Calculated properties

When the reaction MoCl5 → MoCl4* + Cl* at a full inhibitor layer of aniline (bound by aniline → C6H6N* + ½ H2; 3.4 per nm²), less one molecule per cell, on bare WC(0001), ending in W (0.88 nm² periodic slab model) is calculated with r²SCAN+rVV10 (remark: not checked against measurements; from a constrained structure, not a true saddle; the true top may be higher), the transition-state energy relative to the separated reactants is -3.58 eV and the reaction barrier from the adsorbed state is 0.53 eV.
When ZrO2 with the antipolar Pbca structure (-2% biaxial strain relative to the polar phase's (001) plane, lowest-energy orientation for this phase) is calculated with r²SCAN+rVV10, the average Bader charge of Zr is 2.69 e and the average Bader charge of O is -1.34 e.